Simulation summary

[HSE06] monoclinic hafnium dioxide (space group #14), complex of silicon incorporated on the hafnium sublattice and scandium incorporated on the hafnium sublattice (Si_{Hf}–Sc_{Hf}), charge 0, spin 1/2, about C1 symmetry, nucleus: Si with 5 O at 1.67 to 1.84 Å, part of the defect, 1.73 Å from the atom with the most spin (remark: a lower, rearranged state exists; the isotropic part lacks core polarization): Fermi-contact hyperfine coupling a for silicon-29 = 20.8 MHz, ²⁹Si anisotropic hyperfine parameter b (with A∥ = a + 2b) = -0.48 MHz
[r2SCAN on HSE06 geometries] theta-Al2O3 (space group C2/m), N on O's site next to a vacancy of Al, charge +3, spin 1/2, on the Al site with 4 O at a mean 1.77 Å and the O site with 3 Al at a mean 1.83 Å, about Cs symmetry, nucleus: O with 4 Al at 1.82 to 2.03 Å, 3.23 Å from the atom with the most spin: oxygen-17 quadrupole coupling constant (QCC) = -0.87 MHz, integrated spin magnetization in the atom's Voronoi volume = 0.004 electrons
[PBEsol] (101) surface of α-cristobalite SiO2 with 4.9 Q³ silanols/nm², band of the O-H stretch of hydrogen-bonded OH bonded to Si (one mode per cell) at the reacting site after the step O-MoCl3(OH)* + H2O → O-MoCl2(OH)2* + HCl (earlier: MoCl5 binds at O-H and loses Cl as HCl, then H2O replaces the grafted group's Cl with OH, releasing HCl), 1.6 nm² per periodic cell (remark: not checked against measurements; the product may have lower forms): surface-normal component of the infrared intensity per cell = 210 km/mol
[LAK ΔSCF on r2SCAN geometries] amorphous In-Ga-Zn-O (In:Ga:Zn = 5:1:6), O atom (neighbours In at 2.08 Å (which has 5 O), In at 2.21 Å (5 O), Zn at 2.22 Å (6 O), In at 2.40 Å (5 O)), sample 7, generated by quenching, no defect introduced (remark: not checked against measurements; a learned potential made the glass): O 1s binding energy relative to the average for oxygen in the defect-free film = -0.16 eV